Within r2SCAN+rVV10, Ir(111) on orthorhombic perovskite-type LaScO3(100) is found to have an interface spacing of 2.02 Å.

the interface of LaScO3 with K0.5Ag0.5TaO3, (001) orientation, at the in-plane lattice constant of K0.5Ag0.5TaO3 was studied in a dielectric-dependent hybrid+SOC (remark: this method failed a lab check: barrier for electrons), where its CBO (K0.5Ag0.5TaO3 relative to LaScO3) equals -2.42 eV.